Computed values

formula  symmetry  system  functional  remark  result
titanium silicide TiSi2  Fddd  freestanding 1.24-nm-thick (010)-oriented thin film, with a the shortest axis and c the longest, 18 atomic layers, both faces Si-terminated and cut 0.72 Å above the next Ti layer, with 4.9 N atoms/nm² adsorbed in an ordered layer on the top face, 300 K, current along [100]  RPBE on rescaled r2SCAN geometries  not checked against measurements; partly reconstructed from the ideal cut  ballistic conductance per width (Fermi level shifted by -0.2 eV) 7.77 G₀/nm; ballistic conductance per width (Fermi level shifted by -0.1 eV) 7.33 G₀/nm; ballistic conductance per width (Fermi level shifted by +0.1 eV) 6.79 G₀/nm; ballistic conductance per width (Fermi level shifted by +0.2 eV) 7.02 G₀/nm
cobalt silicide CoSi  P2_13  freestanding 1.75-nm-thick (100)-oriented thin film, 32 atomic layers, both faces Co/Si-terminated and cut 0.87 Å above the next Co/Si layer, with 5.2 H atoms/nm² adsorbed in an ordered layer on the top face, 300 K, current along the more conductive in-plane <100> axis  PBEsol on rescaled r2SCAN geometries  not checked against measurements; functionals differ widely on its moments  ballistic conductance per width 4.97 G₀/nm; ballistic conductance per cross-sectional area 0.219 ×10¹⁵ S/m²; ratio to the bulk's ballistic conductance per area 2.90; ratio to the bulk's conductivity (at the same constant relaxation time) 2.34; share of the ballistic conductance in the majority spin channel 48 %; ratio to the clean film's ballistic conductance (along the same crystal direction) 0.873
Os  P6_3/mmc  freestanding 1.08-nm-thick (0001)-oriented thin film, 5 atomic layers, with 7.7 F atoms/nm² adsorbed in an ordered layer on the top face, 300 K, current along [1-100]  RPBE on rescaled r2SCAN geometries  not checked against measurements  ballistic conductance per width 17.7 G₀/nm; ballistic conductance per cross-sectional area 1.26 ×10¹⁵ S/m²; ratio to the bulk's ballistic conductance per area 1.12; ratio to the bulk's conductivity (at the same constant relaxation time) 0.802; ratio to the clean film's ballistic conductance (along the same crystal direction) 0.815
Ni  Fm-3m  freestanding 2.94-nm-thick (100)-oriented thin film, 17 atomic layers, 300 K, current along [001]  r2SCAN on rescaled PBEsol geometries  not checked against measurements  ballistic conductance per width 58.8 G₀/nm; ballistic conductance per cross-sectional area 1.54 ×10¹⁵ S/m²; ratio to the bulk's ballistic conductance per area 0.916; ratio to the bulk's conductivity (at the same constant relaxation time) 0.875; share of the ballistic conductance in the majority spin channel 33 %
intermetallic ScAl  Pm-3m  freestanding 0.68-nm-thick (111)-oriented thin film, 7 atomic layers, both faces Al-terminated, 300 K, current along [1-21]  PBEsol on rescaled r2SCAN geometries  not checked against measurements  ballistic conductance per width 3.50 G₀/nm; ballistic conductance per cross-sectional area 0.401 ×10¹⁵ S/m²; ratio to the bulk's ballistic conductance per area 1.06; ratio to the bulk's conductivity (at the same constant relaxation time) 0.776
intermetallic AuAl2  Fm-3m  freestanding 1.49-nm-thick (110)-oriented thin film, 7 atomic layers, 300 K, current along [1-10]  r²SCAN  not checked against measurements  ballistic conductance per width 13.2 G₀/nm; ballistic conductance per cross-sectional area 0.687 ×10¹⁵ S/m²; ratio to the bulk's ballistic conductance per area 0.964; ratio to the bulk's conductivity (at the same constant relaxation time) 0.794
Al3Hf  I4/mmm  free-standing 0.94 nm thick (112) film, D022 structure, 4 atomic layers, 300 K, current along [1-10]  RPBE on rescaled r2SCAN geometries  not checked against measurements  ballistic conductance per width 4.32 G₀/nm; ballistic conductance per cross-sectional area 0.352 ×10¹⁵ S/m²; ratio to the bulk's ballistic conductance per area 0.775; ratio to the bulk's conductivity (at the same constant relaxation time) 0.385